Calculated properties

When a slab model of the (010) surface of TiCoAl₄ (about 10 Å thick, orientation given in the ordered crystal's axes, with platinum in place of the outermost aluminum) is calculated with DFT (PBEsol), the average nearest-neighbour interatomic distance is 2.455 angstrom, the thickness d from the bottommost to the topmost atom is 8.017 angstrom and the substituent–host nearest-neighbor distance in the film is 2.421 angstrom.

When the (100) surface of RbCl3 (space group P-1) (11.0 Å film) is calculated with r2SCAN meta-GGA, the average nearest-neighbour interatomic distance is 2.546 angstrom, the film thickness (nucleus to nucleus) is 9.669 angstrom and the minimum interatomic distance is 2.277 angstrom.

When the Ag₂GaS₃ (010) surface (space group Cc) (12.0 Å thick layer) is calculated with r2SCAN meta-GGA, the average nearest-neighbour interatomic distance is 2.312 angstrom, the film thickness (nucleus to nucleus) is 10.61 angstrom and the minimum interatomic distance is 2.181 angstrom.

We ran DFT (PBEsol) on the IrSn₄ (100) surface (space group P4/nbm) (9.5 Å thick layer) and found that its average nearest-neighbour interatomic distance is 2.642 angstrom, its film thickness (nucleus to nucleus) is 8.831 angstrom and its minimum interatomic distance is 2.589 angstrom.

We ran r2SCAN meta-GGA on the (10-10) surface of Sr2CaAg6 (space group P6/mmm) (14.1 Å film) and found that its average nearest-neighbour interatomic distance is 2.916 angstrom, its film thickness (nucleus to nucleus) is 11.82 angstrom and its minimum interatomic distance is 2.712 angstrom.

When the (100) surface of Ti2RuNiGe2 (space group Pmn21) (11.4 Å film) is calculated with r2SCAN meta-GGA, the average nearest-neighbour interatomic distance is 2.422 angstrom, the film thickness (nucleus to nucleus) is 10.39 angstrom and the minimum interatomic distance is 2.262 angstrom.

We ran HSE06 hybrid DFT on the RuSeTe (001) surface (space group P2₁/c) (12.3 Å thick layer) and found that its average nearest-neighbour interatomic distance is 2.481 angstrom, its film thickness (nucleus to nucleus) is 10.52 angstrom and its minimum interatomic distance is 2.361 angstrom.

We ran HSE06 hybrid DFT on the CsRbAuCl (112̄0) surface (space group R3m) (9.6 Å thick layer) and found that its average nearest-neighbour interatomic distance is 3.327 angstrom, its film thickness (nucleus to nucleus) is 7.654 angstrom and its minimum interatomic distance is 3.217 angstrom.

When the TaMo (110) surface (space group I4/mmm) (4.8 Å thick layer) is calculated with r2SCAN meta-GGA, the average nearest-neighbour interatomic distance is 2.623 angstrom, the film thickness (nucleus to nucleus) is 2.965 angstrom and the minimum interatomic distance is 2.582 angstrom.

When the (11-20) surface of Pb2CdSnTe4 (space group R3m) (6.7 Å film) is calculated with HSE06 hybrid DFT, the average nearest-neighbour interatomic distance is 2.903 angstrom, the film thickness (nucleus to nucleus) is 4.677 angstrom and the minimum interatomic distance is 2.699 angstrom.

When the Ni₈Cu (110) surface (space group I4/mmm) (20.8 Å thick layer) is calculated with r2SCAN meta-GGA, the average nearest-neighbour interatomic distance is 2.432 angstrom, the film thickness (nucleus to nucleus) is 19.12 angstrom and the minimum interatomic distance is 2.403 angstrom.

When a sheet of Bi4Sb2Se4Te5 (space group Cm) (1 layer) is calculated with HSE06+D3, the average nearest-neighbour interatomic distance is 2.903 angstrom, the thickness d from the bottommost to the topmost atom is 7.465 angstrom, the unit-cell parameter a is 4.216 angstrom and the length of lattice vector b is 21.91 angstrom.

When the (110) surface of Y4RhNi (space group C2/c) (12.4 Å film) is calculated with r2SCAN meta-GGA, the average nearest-neighbour interatomic distance is 2.721 angstrom, the film thickness (nucleus to nucleus) is 10.60 angstrom and the minimum interatomic distance is 2.599 angstrom.

When the Ni₅Ga₂Si (100) surface (space group I4/mmm) (9.1 Å thick layer) is calculated with r2SCAN meta-GGA, the average nearest-neighbour interatomic distance is 2.395 angstrom, the film thickness (nucleus to nucleus) is 7.898 angstrom and the minimum interatomic distance is 2.363 angstrom.

We ran r2SCAN meta-GGA on the (100) surface of ZrSe2 (space group Pca21) (6.7 Å film) and found that its average nearest-neighbour interatomic distance is 2.552 angstrom, its film thickness (nucleus to nucleus) is 5.584 angstrom and its minimum interatomic distance is 2.459 angstrom.

When the Ti₂Ga₃ (110) surface (space group P4/m) (17.6 Å thick layer) is calculated with r2SCAN meta-GGA, the average nearest-neighbour interatomic distance is 2.648 angstrom, the film thickness (nucleus to nucleus) is 16.65 angstrom and the minimum interatomic distance is 2.610 angstrom.

When a slab model of the (010) surface of HfZr₃Nb (about 14 Å thick, orientation given in the ordered crystal's axes, with titanium in place of the outermost zirconium) is calculated with DFT (PBEsol), the average nearest-neighbour interatomic distance is 2.784 angstrom, the thickness d from the bottommost to the topmost atom is 12.85 angstrom and the substituent–host nearest-neighbor distance in the film is 2.527 angstrom.

When the Sr₂YSbO₆ (112̄0) surface (space group R3̄) (5.9 Å thick layer) is calculated with HSE06 hybrid DFT, the average nearest-neighbour interatomic distance is 2.053 angstrom, the film thickness (nucleus to nucleus) is 4.971 angstrom and the minimum interatomic distance is 1.895 angstrom.

When a slab model of the (100) surface of BaZn₂Sb₂ (about 13 Å thick, orientation given in the ordered crystal's axes, with copper in place of the outermost zinc) is calculated with DFT (PBEsol), the average nearest-neighbour interatomic distance is 2.774 angstrom, the thickness d from the bottommost to the topmost atom is 10.01 angstrom and the substituent–host nearest-neighbor distance in the film is 2.588 angstrom.

We ran r2SCAN meta-GGA on the TiFePt₂ (100) surface (space group I4/mmm) (7.7 Å thick layer) (remark: doubtful) and found that its average nearest-neighbour interatomic distance is 2.675 angstrom, its film thickness (nucleus to nucleus) is 6.021 angstrom and its minimum interatomic distance is 2.646 angstrom.

We ran DFT (PBEsol) on the FeCoGaSi (110) surface (space group F4̄3m) (7.9 Å thick layer) and found that its average nearest-neighbour interatomic distance is 2.368 angstrom, its film thickness (nucleus to nucleus) is 6.589 angstrom and its minimum interatomic distance is 2.327 angstrom.

We ran r2SCAN meta-GGA on the Fe₅Sn (100) surface (space group C2/m) (14.3 Å thick layer) and found that its average nearest-neighbour interatomic distance is 2.459 angstrom, its film thickness (nucleus to nucleus) is 13.12 angstrom and its minimum interatomic distance is 2.310 angstrom.

We ran r2SCAN meta-GGA on the Zr₂B (112̄0) surface (space group R3m) (7.9 Å thick layer) and found that its average nearest-neighbour interatomic distance is 2.388 angstrom, its film thickness (nucleus to nucleus) is 6.549 angstrom and its minimum interatomic distance is 1.794 angstrom.

We ran HSE06 hybrid DFT on the (11-20) surface of MgCd3STe3 (space group P3m1) (4.5 Å film) and found that its average nearest-neighbour interatomic distance is 2.623 angstrom, its film thickness (nucleus to nucleus) is 2.986 angstrom and its minimum interatomic distance is 2.368 angstrom.